Compound; System; Functional; Remark; ⁷¹Ga C_Q [MHz]
InGaZnO4 in the amorphous state; "Ga atom (bonded to 4 O; 3.29 Å from the defect) at an O vacancy (charge 0; the missing O was bonded to 2 In, 1 Ga and 1 Zn; nearest metals In at 1.8 Å, Zn at 1.9 Å, Ga at 2.2 Å, In at 2.7 Å and Zn at 3.2 Å)"; LAK on r2SCAN geometries; "such values missed their lab check; a learned potential made the glass"; 20.9
amorphous Ga2O3; Ga atom (bonded to 4 O at 1.81 to 1.86 Å), defect-free, quenched sample 3; r2SCAN with semicore states; "such values missed their lab check; a learned potential made the glass; the sign means little, as η is near 1"; 18.6